{"compound": "zirconium palladium antimonide ZrPdSb", "space_group": "No. 62", "system": "(013)-oriented surface", "method": "r2SCAN meta-GGA", "electron work function [eV]": 4.0}
{"compound": "zirconium niobium carbide Zr₃NbC₄", "space_group": "No. 166", "method": "r2SCAN meta-GGA", "r2SCAN resistivity of a square wire of width 8 nm at 300 K, including any spin-orbit correction [μΩ·cm]": 59.2, "electron transport relaxation time τtr at 300 K (Drude model, r2SCAN, incl. any SOC correction) [fs]": 7.4, "r2SCAN Ziman electron-phonon resistivity at 77 K, SOC-corrected where applicable [μΩ·cm]": 3.65, "ωp (r2SCAN + SOC correction, if any) [eV]": 4.24, "r2SCAN phonon-limited temperature coefficient of resistivity α at 300 K with any correction for spin-orbit coupling [% per K]": 0.447, "ρ_max/ρ_min over directions (r2SCAN, SOC-corrected where applicable)": 1.03}
{"compound": "AlCd₂CuSe₂S₂", "space_group": "No. 8", "method": "r2SCAN+rVV10", "shear modulus [GPa]": 15, "E-modulus [GPa]": 40}
{"compound": "Ga4SnSb2Se", "space_group": "I-42m", "system": "temperature: 600, bands: hse06, doping: 19", "method": "Boltzmann transport at a constant relaxation time (r2SCAN's bands fitted to HSE06's, with spin-orbit coupling)", "thermoelectric power from the band structure alone for 10¹⁹ holes/cm³ at 600 K [uV/K]": 332, "conductivity mass of holes (p = 10¹⁹ cm⁻³, T = 600 K) [m0]": 0.44, "complexity factor at 600 K under 10¹⁹ cm⁻³ hole doping": 1.8, "(S²σ)_max for hole doping (CRTA, τ = 10 fs, T = 600 K) [μW/(cm K²)]": 20.8, "maximum p-type power factor along the best axis at 600 K (τ = 10 fs) [μW/(cm K²)]": 21.5, "p-type PF_best/PF_worst at 600 K and the optimal doping for the best axis": 1.1}
{"compound": "defect chalcopyrite CdIn2Te4", "space_group": "I-4", "method": "r2SCAN, of the electrons alone, at long wavelengths", "Δn": 0.008, "index of refraction": 2.908}
{"compound": "YGeTe₄", "space_group": "No. 36", "method": "r2SCAN+rVV10", "theoretical density [g/cc]": 5.86, "energy relative to competing phases [meV per atom]": 79, "cohesive energy [eV/atom]": 3.73, "DOS at EF [per eV per atom]": 0.32}
{"compound": "AgGaS₂O₈", "space_group": "No. 12", "method": "HSE06 hybrid DFT", "heat of formation [eV/atom]": -1.4}
{"compound": "PHS₂", "space_group": "No. 33", "method": "r2SCAN meta-GGA", "mean atomic volume [Å3/atom]": 21}
{"compound": "AlVO4", "space_group": "P-1", "method": "Boltzmann equation in r2SCAN", "off-diagonal fraction κOD/κL at 300 K (BTE, r2SCAN) [%]": 8.01, "max/min LTC anisotropy at 300 K (DFT-r2SCAN + BTE)": 1.35, "smallest eigenvalue of the κL tensor at 300 K (r2SCAN-BTE) [W m-1 K-1]": 6.83, "r2SCAN BTE mode-averaged phonon linewidth normalized by frequency at 300 K [%]": 1.31, "lattice thermal conductivity (κxx + κyy + κzz)/3 at 300 K in r2SCAN [W m-1 K-1]": 8.08}
{"compound": "MnAl2Si", "space_group": "P63/mmc", "method": "r2SCAN meta-GGA", "bulk modulus B0 [GPa]": 132}
{"compound": "In4As3S", "space_group": "I-42m", "method": "r2SCAN+rVV10", "theoretical density [g/cc]": 5.19, "energy relative to competing phases [meV per atom]": 111, "cohesive energy [eV/atom]": 3.18, "DOS at EF [per eV per atom]": 0.25}
{"compound": "titanium tin oxide TiSnO₄", "space_group": "No. 113", "system": "temperature: 900, bands: hse06, carriers: holes, doping: 19", "method": "phonons at Γ and the response to a field (r2SCAN+U)", "εs (AMSET input)": 50.2, "effective polar phonon frequency in energy units [meV]": 80}